| Compound | Space group | System | Theory | Remark | Formation energy [eV] |
|---|---|---|---|---|---|
| tetragonal Cr2Co | I4/mmm, #139 | neutral missing Cr atom (V_Cr), 27-atom supercell, Co-rich conditions | HSE06 | doubtful: it includes the strain energy of another functional's geometry | 3.68 |
| monoclinic LaNbO4 | P21, #4 | neutral missing La atom (V_La), pure-element reservoirs, 24-atom supercell | HSE06 | - | 14.41 |
| orthorhombic Au4AgCu2 | Pbam, #55 | neutral Cu-on-Au antisite (Cu_Au) (11-fold site), pure-element reservoirs, 28-atom supercell | mBEEF | doubtful: it includes the strain energy of another functional's geometry | 0.37 |
| trigonal ThPtAl | P31m, #157 | neutral missing Th atom (V_Th), pure-element reservoirs, 54-atom supercell | r2SCAN+SOC | doubtful: it includes the strain energy of another functional's geometry | 3.71 |
| UNI | - | neutral missing I atom (V_I) in a sheet, pure-element reservoirs, 24-atom supercell | GAM | doubtful: it includes the strain energy of another functional's geometry | 1.69 |
| monoclinic In3Ga2Al3P8 | Pm, #6 | neutral P-on-Ga antisite (P_Ga) (site 1 of 2), pure-element reservoirs, 32-atom supercell | PET-OMat-S+D3(BJ) (machine-learned potential) | - | 2.31 |
| tetragonal GdNi2O4 | I41/a, #88 | neutral missing O atom (V_O), pure-element reservoirs, 28-atom supercell | HSE06 | doubtful: it includes the strain energy of another functional's geometry | 2.17 |
| trigonal Cs2BiF6 | P-3m1, #164 | neutral missing Cs atom (V_Cs), pure-element reservoirs, 27-atom supercell | MS0 | doubtful: it includes the strain energy of another functional's geometry | 4.96 |